Calculated properties

wolframite-type GaTaO4 [P2/c], (001) surface, 7.4 Å film by SCAN+rVV10 → EA 3.73 eV
trigonal InGa3Al2N6 [P31m], (10-10)-oriented surface, film thickness 4.8 Å by HSE06 hybrid DFT → EA 3.79 eV
tetragonal LaRhNP [P4/nmm], (100)-oriented surface, film thickness 3.9 Å by DFT (PBEsol) → EA 2.99 eV
monoclinic HgPb2Br4 [C2/m], (110)-oriented surface, film thickness 12.7 Å by r2SCAN meta-GGA → EA 3.80 eV
monoclinic K2HgCl4 [C2/m], (001)-oriented surface, film thickness 13.8 Å by r2SCAN meta-GGA → EA 2.95 eV
monoclinic IrPTe [P21/c], (001)-oriented surface, film thickness 12.1 Å by r2SCAN meta-GGA → EA 4.61 eV
KLiO [Cmce], (001) surface, 12.8 Å film by WC → EA 1.79 eV
monoclinic Ca5S4Se [C2/m], (010)-oriented surface, film thickness 8.0 Å by TASK → EA 1.01 eV
monoclinic YInGaN3 [P21], (100)-oriented surface, film thickness 10.6 Å by DFT-LDA → EA 4.75 eV
Cu2HgSnS4 [Pmn21], (110) surface, 10.1 Å film by N12 → EA 4.24 eV
HfTiSnS6, neutral Ti-on-Hf antisite defect (TiHf) in a sheet, cell size N_atoms = 36 by HISS+SOC → EA 5.66 eV
orthorhombic HgGeSe [Pmn21], (100)-oriented surface, film thickness 7.8 Å by HLE17 → EA 4.82 eV
W2Mo3Se10, 2D form by HSE06 hybrid DFT → EA 3.64 eV
monoclinic Cd2Zn3S5 [C2], (100)-oriented surface, film thickness 13.2 Å by HISS → EA 4.03 eV
orthorhombic IrSbS [Pca21], (010)-oriented surface, film thickness 12.0 Å by DFT (PBEsol) → EA 4.60 eV
monoclinic GaAlCl4 [P21/c], (001)-oriented surface, film thickness 14.1 Å by HSE06 hybrid DFT → EA 2.32 eV